crystal  symmetry  case  theory  remark  result
cubic GaAs  F4̄3m, #216  arsenic on the gallium sublattice at the Ga core of a vacancy-type Frank partial, 1/3⟨111⟩ partial dislocation, line along ⟨110⟩, fault in the (111) plane, core configuration of lowest energy found, periodic images of the defect 16.0 Å apart along the line  HSE06 on r2SCAN geometries  the same calculation in r2SCAN missed its lab check in Si  binding energy to the dislocation (positive if they attract, Fermi level 0.1 eV above the valence band) 1.39 eV; binding energy to the dislocation (positive if they attract, Fermi level 1.22 eV above the valence band) 2.99 eV
cubic Ge  Fd3̄m, #227  silicon replacing germanium at the Shockley partial of 30° character, Burgers vector 1/6⟨112⟩, line along ⟨110⟩, glide plane (111), core structure: glide set, with its core atoms paired along the line, one defect per 16.1 Å of line  HSE06 on r2SCAN geometries  the same calculation in r2SCAN missed its lab check in Si; an electronic state is unsure  binding energy to the dislocation (positive if they attract, Fermi level 0.11 eV above the valence band) 0.06 eV; binding energy to the dislocation (positive if they attract, Fermi level 0.61 eV above the valence band) 0.06 eV
cubic Si  Fd3̄m, #227  V_Si at the perfect screw dislocation core, Burgers vector 1/2⟨110⟩, line along ⟨110⟩, core structure: glide set, reconstructed with a double period, one defect per 15.4 Å of line  dielectric-dependent r2SCAN hybrid on r2SCAN geometries  the same calculation in r2SCAN missed its lab check; the clean core has a lower form  binding energy to the dislocation (positive if they attract, charge 0) 2.57 eV
cubic Mo  Im3̄m, #229  Mo interstitial at the 1/2⟨111⟩ 71° mixed dislocation, 1/2⟨111⟩(110) slip system, dislocation line along ⟨111⟩, one defect every 8.1 Å along the dislocation  RPBE on PBEsol geometries  the same calculation in r2SCAN missed its lab check in other metals; may not be converged with the cell's size  binding energy to the dislocation (positive if they attract) 6.52 eV
SiC  F-43m  P on Si's site at the perfect screw dislocation, Burgers vector 1/2⟨110⟩, line along ⟨110⟩, core structure: glide set, reconstructed with a double period, one defect per 12.3 Å of line  r²SCAN  this method missed its lab check in Si  binding energy to the dislocation (positive if they attract, Fermi level 0.28 eV above the valence band) 0.54 eV; binding energy to the dislocation (positive if they attract, Fermi level 1.72 eV above the valence band) 0.54 eV
hexagonal GaN  P6₃mc, #186  substitutional Cr on the Ga site at a pure-edge threading dislocation (b = a), Burgers vector 1/3⟨11-20⟩, line along [0001], glide plane (1-100), core structure: 5/7 ring, one defect per 10.4 Å of line  HSE06 on r2SCAN geometries  the same calculation in r2SCAN missed its lab check in Si  binding energy to the dislocation (positive if they attract, Fermi level 51% of the way up the gap, charge 0 at the core and +1 in the bulk) 0.52 eV; binding energy to the dislocation (positive if they attract, charge +1) 0.46 eV; binding energy to the dislocation (positive if they attract, charge 0) 0.90 eV
cubic Ir  Fm3̄m, #225  substitutional Os on the Ir site at the 1/2⟨110⟩ edge dislocation, 1/2⟨110⟩(111) slip system, dislocation line along ⟨112⟩, one defect every 9.4 Å along the dislocation  RPBE on PBEsol geometries  the same calculation in r2SCAN missed its lab check in other metals  binding energy to the dislocation (positive if they attract) 0.03 eV
cubic Cu  Fm3̄m, #225  substitutional Ar on the Cu site at the 1/2⟨110⟩ 60° dislocation, 1/2⟨110⟩(111) slip system, dislocation line along ⟨110⟩, one defect every 7.6 Å along the dislocation  r2SCAN on PBEsol geometries  this method missed its lab check  binding energy to the dislocation (positive if they attract) 0.84 eV
cubic Rh  Fm3̄m, #225  O on an interstitial site at the 90° (edge) 1/2⟨110⟩ dislocation, 1/2⟨110⟩(111) slip system, dislocation line along ⟨112⟩, one defect every 9.3 Å along the dislocation  r2SCAN on PBEsol geometries  this method missed its lab check in other metals  binding energy to the dislocation (positive if they attract) 1.37 eV
hexagonal AlN  P6₃mc, #186  H interstitial at a perfect basal screw dislocation, Burgers vector 1/3⟨11-20⟩, line along ⟨11-20⟩, core structure: shuffle set, in the middle of a six-membered ring, one defect per 12.4 Å of line  dielectric-dependent r2SCAN hybrid on r2SCAN geometries  the same calculation in r2SCAN missed its lab check in Si  binding energy to the dislocation (positive if they attract, charge +1) 1.25 eV
Ru  P63/mmc  Hf on Ru's site at the prismatic ⟨a⟩ edge dislocation, Burgers vector 1/3⟨11-20⟩, line along [0001], glide plane (1-100), one defect per 8.5 Å of line  GGA-PBEsol  the same calculation in r2SCAN missed its lab check in other metals  binding energy to the dislocation (positive if they attract) 2.21 eV
W  Im-3m  Pd on W's site at the 1/2⟨111⟩ screw dislocation, Burgers vector 1/2⟨111⟩, line along ⟨111⟩, one defect per 8.2 Å of line  GGA-PBEsol  the same calculation in r2SCAN missed its lab check  binding energy to the dislocation (positive if they attract) 1.23 eV
cubic C  Fd3̄m, #227  oxygen replacing carbon at the Shockley partial of 90° character, Burgers vector 1/6⟨112⟩, line along ⟨110⟩, glide plane (111), core structure: glide set, with the double-period reconstruction, one defect per 10.1 Å of line  r²SCAN  this method missed its lab check in Si  binding energy to the dislocation (positive if they attract, charge 0) 3.19 eV; binding energy to the dislocation (positive if they attract, charge +1) 2.37 eV; binding energy to the dislocation (positive if they attract, charge -1) 4.17 eV
cubic Ni  Fm3̄m, #225  substitutional Zn on the Ni site at the 1/2⟨110⟩ edge dislocation, 1/2⟨110⟩(111) slip system, dislocation line along ⟨112⟩, one defect every 8.7 Å along the dislocation  r2SCAN on RPBE geometries  this method missed its lab check  binding energy to the dislocation (positive if they attract) 0.24 eV